Computed values

VCrGaC (P-6m2) was studied in DFT (r2SCAN), where its nearest neighbours (Cr–C) equals 1.99 Å, its nearest neighbours (V–C) equals 2.01 Å, its nearest neighbours (Cr–Ga) equals 2.66 Å and its nearest neighbours (V–Ga) equals 2.69 Å.
Gd4Po3S4 (C2/m) was studied in r²SCAN+rVV10, where its nearest neighbours (Gd–S) equals 2.71 Å, its nearest neighbours (Po–Po) equals 3.00 Å and its nearest neighbours (Gd–Po) equals 3.19 Å.
Within DFT (r2SCAN), ScHf2Co4Si4 (Immm) is found to have a nearest neighbours (Co–Si) of 2.31 Å, a nearest neighbours (Hf–Si) of 2.70 Å and a nearest neighbours (Sc–Si) of 2.73 Å.
Within DFT (r2SCAN), YSc4Al5 (P4/mmm) is found to have a nearest neighbours (Sc–Al) of 2.91 Å and a nearest neighbours (Y–Al) of 3.11 Å.
K2BaSbH (P4/mmm) was studied in r²SCAN+rVV10, where its nearest neighbours (K–H) equals 2.60 Å, its nearest neighbours (Ba–H) equals 2.84 Å and its nearest neighbours (Ba–Sb) equals 3.67 Å.
Zr5SiBi3 (P63/mcm) was studied in DFT (r2SCAN), where its nearest neighbours (Zr–Si) equals 2.69 Å, its nearest neighbours (Zr–Zr) equals 2.96 Å and its nearest neighbours (Zr–Bi) equals 3.06 Å.
SrIn3 (Cmcm) was studied in DFT (r2SCAN), where its nearest neighbours (In–In) equals 3.06 Å and its nearest neighbours (Sr–In) equals 3.41 Å.
Within DFT (r2SCAN), CaYbNBr (R3m) is found to have a nearest neighbours (Yb–N) of 2.41 Å, a nearest neighbours (Ca–N) of 2.48 Å and a nearest neighbours (Ca–Br) of 3.04 Å.
Within DFT (r2SCAN), Mg3Ag2Au (P-3m1) is found to have a nearest neighbours (Mg–Ag) of 2.81 Å and a nearest neighbours (Mg–Au) of 2.83 Å.
Within DFT (r2SCAN), Ca2Ga3 (Fdd2) is found to have a nearest neighbours (Ga–Ga) of 2.61 Å and a nearest neighbours (Ca–Ga) of 3.05 Å.
YSc5Ga3 (P63/mcm) was studied in DFT (r2SCAN), where its nearest neighbours (Sc–Ga) equals 2.74 Å, its nearest neighbours (Sc–Sc) equals 3.13 Å and its nearest neighbours (Y–Y) equals 3.13 Å.
Within DFT (r2SCAN), Ca6Au5Sn (Immm) is found to have a nearest neighbours (Ca–Au) of 3.11 Å and a nearest neighbours (Ca–Sn) of 3.20 Å.